Simulation summary

Formula  System  Method  Remark  Result
dissociation of adsorbed Zr(CH3O)(CH3) into adsorbed Zr(CH3) and CH3O on Si-terminated ZrSi2(021) (lattice parameters c < a < b)  -  optB88-vdW//rev-vdW-DF2  the same calculation in rev-vdW-DF2 missed its lab check; the barrier may be too low, as DFT didn't follow the whole path  forward barrier Ea,fwd, referenced to the adsorbed reactant 0.93 eV
the reaction RuCl2(CO)3* → RuCl(CO)3* + Cl* on Al-terminated RuAl(100) precovered with 13.0 H per nm²  1.07 nm² cell  RPBE//rev-vdW-DF2  the layer rearranges into a higher form than its reference, and a lower one may exist; it may split as it lands  forward barrier Ea,fwd, referenced to the adsorbed reactant 0.21 eV
Co(CH2CHCH2)(CO)3* fragmentation step giving Co(CH2CHCH2)(CO)2* + CO* on a CoSi2(110) slab with an Co/Si mixed termination  -  r2SCAN+rVV10//rev-vdW-DF2  the same calculation in rev-vdW-DF2 missed its lab check; an adsorbed state has a lower form, perhaps behind a barrier; DFT didn't follow the whole path  forward barrier Ea,fwd, referenced to the adsorbed reactant 0.12 eV
surface reaction CH3CH2OH_ads → CH3CH2O_ads + H_ads on Mo(110) with 2.7 × 10¹⁴ cm⁻² of preadsorbed CH2CHCH2  1.12 nm² cell  RPBE//rev-vdW-DF2  the reactant is unbound in this method, so this means little  forward barrier Ea,fwd, referenced to the adsorbed reactant 0.32 eV
reaction N2H4* → 2 NH2* on Ru(0001) precovered with 2.0 tmm per nm²  1.02 nm² cell, tmm: trimethylenemethane  rev-vdW-DF2  this method missed its lab check on clean surfaces' barriers  forward barrier Ea,fwd, referenced to the adsorbed reactant 0.29 eV; activation energy of the reverse reaction from the separately adsorbed products 2.12 eV; change in transition-state energy from the clean surface, with both energies relative to the gas 0.39 eV
surface decomposition of CH3CH* to CH2CH* + H* on the Al termination of NiAl(100)  -  rev-vdW-DF2  this method missed its lab check  forward barrier Ea,fwd, referenced to the adsorbed reactant 0.98 eV
H-transfer step from adsorbed Ir(CH2CHCH2)2 to the Ir(100) surface, Ir(CH2CHCH2)2* → Ir(CH2CHCH2)(CH2CHCH)* + H*  -  RPBE//rev-vdW-DF2  -  forward barrier Ea,fwd, referenced to the adsorbed reactant 0.38 eV
H-transfer step from adsorbed CNH2 to the Pt(111) surface, CNH2* → CNH* + H*  -  rev-vdW-DF2  this method missed its lab check  forward barrier Ea,fwd, referenced to the adsorbed reactant 1.43 eV
the reaction CH3N(C)CH2CNC* → CH3N(C)CHCNC* + H* on Co(0001)  -  optB88-vdW//rev-vdW-DF2  the same calculation in rev-vdW-DF2 missed its lab check  forward barrier Ea,fwd, referenced to the adsorbed reactant 0.93 eV
reaction AlH3(N(CH3)3)* → AlH2(N(CH3)3)* + H* on Al/Rh-terminated RhAl(110) precovered with 15.8 Al per nm²  1.01 nm² cell  rev-vdW-DF2  this method missed its lab check on clean surfaces' barriers; the surface itself rearranges; an adsorbed state may be short-lived; the barrier may be too high, as the path starts above the reactants' lowest state  forward barrier Ea,fwd, referenced to the adsorbed reactant 0.61 eV
CO(ads) → C(ads) + O(ads) over Al-terminated Ni2Al3 (10-11)  -  rev-vdW-DF2  this method missed its lab check  forward barrier Ea,fwd, referenced to the adsorbed reactant 0.53 eV; transition-state energy relative to the gas-phase reactant -0.87 eV
the reaction SiHI3* → SiHI2* + I* on Si-terminated Mo5Si3(110)  -  RPBE//rev-vdW-DF2  it probably has a faster way to split; DFT didn't follow the whole path; the reactant is unbound in this method, so this means little  forward barrier Ea,fwd, referenced to the adsorbed reactant 0.27 eV
the reaction Rh(Me-amd)(CO)2* → Rh(CH3NC(CH3)NCH2)(CO)2* + H* on Rh(111) precovered with 7.6 CO per nm²  1.57 nm² cell, Me-amd: N,N'-dimethylacetamidinate  optB88-vdW//rev-vdW-DF2  the same calculation in rev-vdW-DF2 missed its lab check on clean surfaces' barriers  forward barrier Ea,fwd, referenced to the adsorbed reactant 0.39 eV; change in transition-state energy from the clean surface, with both energies relative to the gas 0.60 eV
decomposition of AlH(CH3)2* to Al(CH3)2* + H* over Al/Ir-terminated IrAl(110) in the presence of preadsorbed atomic chlorine (7.8 atoms/nm²)  1.02 nm² cell  RPBE//rev-vdW-DF2  an adsorbed state may be short-lived; it may split as it lands; the saddle has no imaginary mode on a rigid slab; the layer rearranges into a higher form than its reference, and a lower one may exist; the saddle is mainly another motion than the bond's breaking  forward barrier Ea,fwd, referenced to the adsorbed reactant 0.23 eV
splitting of surface-bound HCl into surface-bound Cl and H on (112)-oriented, Si-terminated tetragonal WSi2 predosed with fluorine to a surface density of 12.1 atoms/nm²  1.24 nm² cell  r2SCAN+rVV10//rev-vdW-DF2  the same calculation in rev-vdW-DF2 missed its lab check on clean surfaces' barriers; the surface itself rearranges; the layer has a lower arrangement that the search missed; the layer rearranges into a higher form than its reference, and a lower one may exist; the search may have missed a lower arrangement of the layer; may include a further rebuilding of the surface; the saddle is mainly another motion than the bond's breaking  forward barrier Ea,fwd, referenced to the adsorbed reactant 0.96 eV
F loss from MoF5* to give MoF4* and F* on the Si-terminated (112) facet of tetragonal-phase MoSi2 already covered by 14.5 F adatoms per nm²  1.24 nm² cell  r2SCAN+rVV10//rev-vdW-DF2  the same calculation in rev-vdW-DF2 missed its lab check on clean surfaces' barriers; the surface itself rearranges; the layer rearranges into a lower form than its reference; an adsorbed state may be short-lived; it may split as it lands; the layer has a lower arrangement that the search missed; counts from the reactant's rearranged layer; the top may be too high, as its layer is in a higher form than the reactant's; may include a further rebuilding of the surface  forward barrier Ea,fwd, referenced to the adsorbed reactant 0.94 eV
reaction Cu(hfac)(vtms)* → Cu(CF3C(O)CC(CF3)O)(vtms)* + H* on Al-terminated θ-CuAl2(001) precovered with 1.6 CH3CH(CH2)CH3 per nm²  1.83 nm² cell, hfac: hexafluoroacetylacetonate, vtms: vinyltrimethylsilane, SiC5H12  optB88-vdW//rev-vdW-DF2  the same calculation in rev-vdW-DF2 missed its lab check on clean surfaces' barriers; the layer has a lower arrangement that the search missed  forward barrier Ea,fwd, referenced to the adsorbed reactant 2.47 eV; transition-state energy relative to the gas-phase reactant -1.62 eV
the reaction Hf(NH)I3* → Hf(NH)I2* + I* on Hf/N-terminated HfN(100)  -  rev-vdW-DF2  this method missed its lab check  forward barrier Ea,fwd, referenced to the adsorbed reactant 0.63 eV
the reaction cyclo[C(CH3)(SiH2)CHCHCHCH]* → (MeCp)* + SiH2* on Si-terminated HfSi(210) (axes b < c < a)  -  r2SCAN+rVV10//rev-vdW-DF2  the same calculation in rev-vdW-DF2 missed its lab check  forward barrier Ea,fwd, referenced to the adsorbed reactant 0.39 eV
Br-loss step SiBr2N(CH3)2* → SiBrN(CH3)2* + Br* on the ScSi(010) slab (Sc/Si-terminated, bulk cell edges c < a < b)  -  optB88-vdW//rev-vdW-DF2  the same calculation in rev-vdW-DF2 missed its lab check; a reactant or product has no intact minimum; further bonds break past the saddle  forward barrier Ea,fwd, referenced to the adsorbed reactant 0.10 eV
CH3CH(CH)O(ads) → CH3CHCH(ads) + O(ads) on C54-TiSi2(131) (Si/Ti termination, a < b < c)  -  r2SCAN+rVV10//rev-vdW-DF2  the same calculation in rev-vdW-DF2 missed its lab check  forward barrier Ea,fwd, referenced to the adsorbed reactant 0.78 eV
the reaction SiH2Cl2* → SiHCl2* + H* on Ru/Si-terminated CsCl-type RuSi(110) precovered with 7.2 Cl per nm²  0.97 nm² cell  optB88-vdW//rev-vdW-DF2  the same calculation in rev-vdW-DF2 missed its lab check on clean surfaces' barriers; the layer rearranges into a higher form than its reference, and a lower one may exist; the surface itself rearranges  forward barrier Ea,fwd, referenced to the adsorbed reactant 0.20 eV
SiH2I2* dissociation to SiHI2* and H* on the Co/Si-terminated CoSi(100) surface with 13.7 preadsorbed Si atoms per nm²  1.17 nm² cell  rev-vdW-DF2  this method missed its lab check on clean surfaces' barriers  forward barrier Ea,fwd, referenced to the adsorbed reactant 0.33 eV; activation energy of the reverse reaction from the separately adsorbed products 1.36 eV; transition-state energy relative to the gas-phase reactant -0.29 eV
SiHCl3* → SiCl3* + H* on the Ni-terminated (100) surface of δ-Ni2Si (b < a < c setting) with 2.9 PF3/nm² preadsorbed  1.05 nm² cell  optB88-vdW//rev-vdW-DF2  the same calculation in rev-vdW-DF2 missed its lab check on clean surfaces' barriers; the layer rearranges into a higher form than its reference, and a lower one may exist; an adsorbed state may be short-lived; it may split as it lands  forward barrier Ea,fwd, referenced to the adsorbed reactant 0.05 eV
the reaction SiClI2* → SiI2* + Cl* on Si/Ti-terminated Ti5Si3(0001)  -  optB88-vdW//rev-vdW-DF2  the same calculation in rev-vdW-DF2 missed its lab check; the program warned about an electronic state; an earlier saddle may be higher; further bonds break past the saddle  forward barrier Ea,fwd, referenced to the adsorbed reactant 0.11 eV
decomposition of SiH2Cl2* to SiHCl2* + H* over Ni/Si-terminated NiSi(111) in the presence of coadsorbed CH2CHCH2 (1.7 nm⁻²)  1.16 nm² cell  rev-vdW-DF2  this method missed its lab check on clean surfaces' barriers; the saddle is mainly another motion than the bond's breaking  forward barrier Ea,fwd, referenced to the adsorbed reactant 0.14 eV; activation energy of the reverse reaction from the separately adsorbed products 1.44 eV; transition-state energy relative to the gas-phase reactant -0.28 eV; change in transition-state energy from the clean surface, with both energies relative to the gas -0.06 eV
CH2CH(ads) → CH2(ads) + CH(ads) on η2-phase CuAl(001), Al/Cu-terminated, Miller indices referred to axes b < c < a  -  rev-vdW-DF2  this method missed its lab check  forward barrier Ea,fwd, referenced to the adsorbed reactant 1.69 eV
the reaction Ni(CH2CHCH2)(Cp)* → Ni(CH2CHCH2)* + (Cp)* on Si-terminated NiSi2(111) precovered with 5.2 H per nm²  1.15 nm² cell  r2SCAN+rVV10//rev-vdW-DF2  the same calculation in rev-vdW-DF2 missed its lab check on clean surfaces' barriers; DFT didn't follow the whole path  forward barrier Ea,fwd, referenced to the adsorbed reactant 0.69 eV; transition-state energy relative to the gas-phase reactant -1.07 eV
H-transfer step from adsorbed CH3NC(CH3)NCH2 to the Cu(111) surface, CH3NC(CH3)NCH2* → CH3NC(CH3)NCH* + H*  -  rev-vdW-DF2  this method missed its lab check  forward barrier Ea,fwd, referenced to the adsorbed reactant 1.14 eV; transition-state energy relative to the gas-phase reactant -0.40 eV
MoO2Cl2* ⟶ MoO2Cl* + Cl* on a 7.4 nm⁻² Cl-precovered, Si-terminated Mo3Si(110) surface  1.35 nm² cell  RPBE//rev-vdW-DF2  the layer rearranges into a higher form than its reference, and a lower one may exist; the barrier may be too high, as the path starts above the reactants' lowest state; the saddle is mainly another motion than the bond's breaking; the reactant is unbound in this method, so this means little  forward barrier Ea,fwd, referenced to the adsorbed reactant 1.53 eV